Simulation summary

We ran r2SCAN on Sc3RhGaAl2Ge2 (space group Amm2) and found that its elastic constant C11 is 211 GPa, its elastic constant C12 is 70.6 GPa, its elastic constant C13 is 74.2 GPa, its elastic constant C22 is 202 GPa, its elastic constant C23 is 56.4 GPa and its elastic constant C33 is 200 GPa.
When the Rh-Pt-In compound Rh5PtIn6 (space group Cmmm) is calculated with r2SCAN, the elastic constant C44 is 81.0 GPa, the elastic constant C55 is 81.5 GPa and the elastic constant C66 is 78.9 GPa.
When γ′-V2O5 is calculated with r2SCAN, the elastic constant C11 is 27.2 GPa, the elastic constant C12 is 26.5 GPa, the elastic constant C13 is 12.2 GPa, the elastic constant C22 is 186 GPa, the elastic constant C23 is 20.4 GPa and the elastic constant C33 is 28.3 GPa.
When PtSnSe4 (space group C2/m) is calculated with r2SCAN+rVV10, the elastic constant C44 is 48.0 GPa, the elastic constant C55 is 16.7 GPa, the elastic constant C66 is 13.5 GPa, the elastic constant C15 is -2.2 GPa, the elastic constant C25 is -3.2 GPa and the elastic constant C35 is -16.0 GPa.